Simulation summary

crystal & space group & system & theory & remark & E$_{vac}$ − E$_F$ [eV] \\
\hline
Hf2S3 & C2/m & (010) surface, 5.3 Å film & r2SCAN meta-GGA & - & 4.30 \\
PbSnSe2 & - & neutral Pb-on-Se antisite (next to 3 Pb) in a sheet, 36-atom cell & DFT-LDA & doubtful & 5.26 \\